First-principles data

Crystal  Symmetry  Method  Energy of the self-trapped hole level above the valence band maximum [eV]  Hole self-trapping energy [eV]
Sm2Ta2O7Cl2  C2/m  r2SCAN  1.87  0.57
orthorhombic RbLiCeO₃  Cmcm, no. 63  r2SCAN  1.19  0.41
monoclinic Ga(OH)₂Cl  P2₁/c, no. 14  r2SCAN+rVV10  2.97  1.15
CaIn2O4  Fd-3m  r2SCAN  1.17  0.28
orthorhombic Be₆BPO₄N₄  Pnma, no. 62  r2SCAN+rVV10  1.10  0.15
Sc2Zr5O13  R3  r2SCAN  1.84  0.66
NaTeOF5  P-1  r2SCAN+rVV10  2.89  1.29
Ba2Bi2O5  P21/c  r2SCAN  1.05  0.38